First-principles data

formula	space group	theory	total magnetic moment per atom [μ_B/atom]
Cr2(SO4)3	R-3, rhombohedral	r²SCAN	0.0